Calculated properties

An ordered monolayer of the phosphonic acid C18H39O3P (R-PO(OH)2 → RPO3H* + H*, R = octadecyl, H* on a surface anion) on bare AlN(10-10) (4.32 molecules per nm², 2 per cell) was studied in BEEF-vdW on rev-vdW-DF2 geometries (remark: not checked against measurements; protons moved, so the layer isn't quite the equation's product; the molecules pull a cation off the surface, and may etch it), where its reaction energy per molecule (from the uncoated surface and the gas, negative if favourable) equals -6.37 eV.

Within rev-vdW-DF2, an ordered monolayer of the sulfonic acid C4H10O3S (R-SO3H → RSO3* + H*, R = butyl, H* on a surface anion) on clean rutile SnO₂ (110) surface (3.11 molecules/nm², 2 per cell) (remark: not checked against measurements; sensitive to the slab's thickness) is found to have a reaction energy per molecule (from the uncoated surface and the gas, negative if favourable) of -2.88 eV and a reaction energy per area (from the uncoated surface and the gas, negative if favourable) of -8.9 eV/nm².

Within r²SCAN+rVV10 on rev-vdW-DF2 geometries, an ordered monolayer of the phosphonic acid C2H7O3P (R-PO(OH)2 → RPO3H* + ½ H2, R = ethyl) on clean Ni(111) single-crystal surface (4.81 molecules/nm², 1 per cell) (remark: not checked against measurements) is found to have a reaction energy per molecule (from the uncoated surface and the gas, negative if favourable) of -1.99 eV and a work function of the uncoated surface of 5.02 eV.

An ordered monolayer of the alkyne C14H26 (R-C≡CH → RCC* + ½ H2, R = dodecyl) on bare Ag(111) (4.63 molecules per nm², 1 per cell) was studied in rev-vdW-DF2 (remark: not checked against measurements), where its reaction energy per molecule (from the uncoated surface and the gas, negative if favourable) equals -1.02 eV, its reaction energy per area (from the uncoated surface and the gas, negative if favourable) equals -4.7 eV/nm² and its work function of the uncoated surface equals 4.77 eV.

Within r²SCAN+rVV10 on rev-vdW-DF2 geometries, an ordered monolayer of the sulfonic acid C6H6O3S (R-SO3H → RSO3* + H*, R = phenyl, H* on a surface anion) on bare α-Al2O3(1-102) (2.74 molecules per nm², 2 per cell) (remark: not checked against measurements) is found to have a reaction energy per molecule (from the uncoated surface and the gas, negative if favourable) of -3.95 eV.

An ordered monolayer of the carboxylic acid C11H5F17O2 (R-COOH → RCOO* + H*, R = 1H,1H,2H,2H-perfluorodecyl, H* on a surface anion) on uncoated GaN(10-10) substrate (2.03 molecules/nm², 1 per cell) was studied in rev-vdW-DF2 (remark: not checked against measurements), where its reaction energy per molecule (from the uncoated surface and the gas, negative if favourable) equals -4.07 eV and its reaction energy per area (from the uncoated surface and the gas, negative if favourable) equals -8.2 eV/nm².

An ordered monolayer of the amine C12H27N (R-NH2 → RNH2*, R = dodecyl) on unpassivated (0001) face of hexagonal La₂O₃ (3.74 molecules/nm², 2 per cell) was studied in BEEF-vdW on rev-vdW-DF2 geometries (remark: not checked against measurements), where its reaction energy per molecule (from the uncoated surface and the gas, negative if favourable) equals -1.18 eV.

Within rev-vdW-DF2, an ordered monolayer of the carboxylic acid C19H38O2 (R-COOH → RCOO* + ½ H2, R = octadecyl) on clean Co(0001) single-crystal surface (3.81 molecules/nm², 1 per cell) (remark: not checked against measurements) is found to have a reaction energy per molecule (from the uncoated surface and the gas, negative if favourable) of -2.48 eV, a reaction energy per area (from the uncoated surface and the gas, negative if favourable) of -9.4 eV/nm² and a work function of the uncoated surface of 5.22 eV.

Within r²SCAN+rVV10 on rev-vdW-DF2 geometries, an ordered monolayer of the phosphonic acid C11H26NO3P (R-PO(OH)2 → RPO3H* + ½ H2, R = 11-aminoundecyl) on clean Ta(110) single-crystal surface (4.35 molecules/nm², 1 per cell) (remark: not checked against measurements) is found to have a reaction energy per molecule (from the uncoated surface and the gas, negative if favourable) of -4.20 eV and a work function of the uncoated surface of 5.01 eV.

An ordered monolayer of the thiol C4H10S (R-SH → RS* + ½ H2, R = butyl) on bare Cu(110) (4.46 molecules per nm², 2 per cell) was studied in BEEF-vdW on rev-vdW-DF2 geometries (remark: not checked against measurements; without the metal adatoms that real thiolates bind; a thicker slab binds a little more weakly), where its reaction energy per molecule (from the uncoated surface and the gas, negative if favourable) equals -1.37 eV.